First-principles data

Compound & Symmetry & Case & Functional & Remark & Calculated band gap [eV] & observed \\
\hline
lutetium niobate (LuNbO4) & #4 & - & PBE0@PBE & - & 5.65 & - \\
ordered Si0.5Ge0.5 & #24 & - & PBEsol & - & 0.33 & Si0.5Ge0.5 (alloy, amorphous): optical gap 1.45 eV (film, hydrogenated a-Si,Ge:H, about 50 at.% Ge, glow discharge, Tauc plot) \\
InGaAl4N6 (indium gallium aluminum nitride) & #8 & - & PBE0@PBE & - & 4.00 & - \\
Na2SrGeS4 & #121 & uniaxially strained by +3% along [001] & HSE06@PBE & - & 3.59 & unstrained Na2SrGeS4 (trigonal): band gap 3.8 eV \\
NaNbSeS & #187 & -2.25% [0001] uniaxial strain, lateral dimensions fixed & HSE06 & doubtful: the step to a band edge, which was taken from another method's bands, may not hold here & 1.13 & - \\
Al3P2As & #156 & sheared by +3.38% between the [11-20] and [1-100] axes & PBE & - & 1.13 & - \\
ScGaAl2O6 (scandium gallium aluminum oxide) & #146 & - & HSE06 & - & 6.50 & - \\
TiCo2NiSi2 & Pmc21 & +1.5% uniaxial strain along [100] & PBE & - & 0.00 & - \\
BaAlSiH & #156 & -1% isotropic strain within the (0001) plane & HSE06@PBE & - & 1.20 & - \\
ordered In1.5Ga0.5O3 & #146 & - & PBE+SOC & - & 1.42 & - \\
AsSb3Se3Te3 & - & sheet & LDA & - & 0.46 & - \\
Sc2InN3 (scandium indium nitride) & #71 & - & PBE & - & 1.14 & - \\
LiBiCl4 & - & sheet, -0.75% biaxial strain in its plane & PBEsol & - & 2.85 & - \\
ordered InSb0.8As0.2 & #160 & uniaxially strained by -3% along [0001] & LDA & - & 0.00 & - \\
Al3PAsSb & #156 & - & GW (G0W0 from PBE) & - & 1.10 & - \\
ordered AlP0.375As0.625 & #38 & - & PBEsol & - & 1.25 & - \\
ordered Mg0.5Zn0.5S0.5Se0.5 & #156 & - & PBEsol & - & 1.85 & - \\
Zn2Ga3AlO8 & R-3m & +1.5% biaxial strain in the (0001) plane, other dimensions held & HSE06@PBE & - & 4.40 & - \\
BiRuO3 & R3c & - & HSE06 & - & 0.00 & - \\
In2Pd3Ge (indium palladium germanide) & #166 & - & PBE & - & 0.00 & - \\
rutile-type manganese(II) fluoride & - & - & HSE06 & - & 4.83 & band gap 9.0 eV (rutile) \\
TiSn3S4Se4 & #8 & +3% [100] uniaxial strain, lateral dimensions fixed & r2SCAN & - & 0.36 & - \\
tin carbide (SnC) & #186 & +3% biaxial (0001) strain at constant perpendicular cell length & r2SCAN & - & 0.65 & - \\
AgCuAl2Se4 (silver copper aluminum selenide) & #82 & - & SCAN & - & 1.41 & - \\